According to DFT (r2SCAN), an O atom (bonded to 2 In and 1 Ga; 2.94 Å from the defect) at an O vacancy (charge +2; the missing O was bonded to 2 In and 1 Ga; nearest metals In at 2.2 Å, In at 2.4 Å, Ga at 2.8 Å, Ga at 3.1 Å and Ga at 3.4 Å) in amorphous In-Ga-O with In:Ga = 1:1 (remark: not checked against measurements; a learned potential made the glass; includes a lasting rearrangement of the glass; without the cell's charged background, about 0.2 eV higher per unit of positive charge; with the core hole its sign may differ) has a ΔE_B(O 1s, initial state) with respect to the pristine-film O average of 0.15 eV and a change in the atom's initial-state O 1s binding energy on introducing the defect of 0.39 eV.
According to r²SCAN+rVV10, (Be, Sn)-codoped w-GaN with Be on 12.5% and Sn on 12.5% of cation sites (zero stress, one Ga₃₆Be₆Sn₆N₄₈ special quasirandom structure (SQS)) (remark: not checked against measurements) has a basal-plane static dielectric constant at fixed strain of 10.48 and an ε_∥(0) for E ∥ c at fixed strain of 11.73.
At the r²SCAN on r²SCAN+rVV10 geometries level, the reaction Si-C + H2O → Si-OH + H-C of one molecule with one Si-C bond in hydrogenated amorphous silicon carbide (a-SiC:H, 42 at.% H, Si₄₀C₄₄H₆₀ cell) (at one 1.91 Å bond picked for a low product, with the attacked Si bonded to 1 H and 3 C, and the leaving C to 1 H and 3 Si at angles of 101°, 103° and 131° to the bond) (remark: not checked against measurements; the glass is a bond-switching model) shows an E(pre-reaction complex) − E(empty glass) − E(free molecule) of 0.00 eV.
At the scalar-relativistic MP2 level, an isolated system of one neutral chromium atom and one neutral lanthanum atom (most stable electronic state found, E = 0 for the dissociated atoms) (remark: not checked against measurements) shows an interaction energy ΔE_int at 0.4 Å of 3984.8 eV, an interaction energy ΔE_int at 0.45 Å of 2849.8 eV, an interaction energy ΔE_int at 0.5 Å of 2037.5 eV, an interaction energy ΔE_int at 0.6 Å of 1094.1 eV, an interaction energy ΔE_int at 0.7 Å of 638.0 eV and an interaction energy ΔE_int at 0.8 Å of 390.9 eV.